## Al2BN3, sheet, -2% biaxial strain in its plane
PBE+D3 results
calculated smallest direct gap: 3.918 eV

## GeC (germanium carbide) (R3m, No. 160)
GFN1-xTB (tight binding) results
calculated band gap: 3.02 eV

## CoNi2W (F-43m, No. 216)
SevenNet-l3i5 (machine-learned potential) results
remark: without LO-TO splitting
highest zone-center phonon frequency: 214 cm⁻¹

## TlBiSe2 (thallium bismuth selenide) (R-3m, No. 166), 1.5 GPa
LAK results
mean electron effective mass: 0.17 electron masses

## N2TaV (P3m1, No. 156)
PBE results
density: 9.077 g/cm³
mean distance to the nearest neighbour: 1.950 Å
lattice constant a: 3.304 Å
lattice constant c: 10.06 Å
mean distance from the V site to its 4 nearest neighbours: 1.944 Å

## C4Si (R-3m, No. 166)
GFN1-xTB (tight binding) results
shear modulus (Hill average): 243.8 GPa
Young's modulus (Hill average): 588.7 GPa
elastic constant C11: 649.5 GPa
elastic constant C12: 125.3 GPa
elastic constant C13: 166.2 GPa
elastic constant C33: 830.7 GPa

## AlCu2GaO4 (P-3m1, No. 164)
PBEsol results
static dielectric constant: 10.0

## Mg2O6SiTi (R3, No. 146)
MACE-MPA-0 (machine-learned potential) results
bulk modulus: 168 GPa

## HfMoN2 (Imm2, No. 44), [100] axis strained by -1.5%, remaining dimensions unchanged
PET-OMat-S (machine-learned potential) results
energy relative to the unstrained cell: 3.421 meV/atom
uniaxial stress, positive in tension: -6.610 GPa

## CdCl4Co (C2/m, No. 12)
rev-vdW-DF2 results
formation energy: -0.93 eV per atom

## O7ScSi2Y (C2, No. 5)
SevenNet-l3i5 (machine-learned potential) results
formation energy: -3.19 eV per atom

## RhPtO4 (Cmmm)
LAK results
calculated band gap: 0.00 eV

## SnO (stannous oxide), sheet, +1.5% uniaxial strain along the shortest lattice vector
HSE06@PBE results
calculated band gap: 3.95 eV

## Al2AsBN4 (Pm, No. 6)
r²SCAN+D3(BJ) results
calculated smallest direct gap: 2.708 eV

## Co3La2 (Cmce, No. 64)
PBEsol results
net magnetic moment: 0.43 μB per atom

## Zn2VO4 (Imma)
PBE+U results
volume: 11.1 Å³ per atom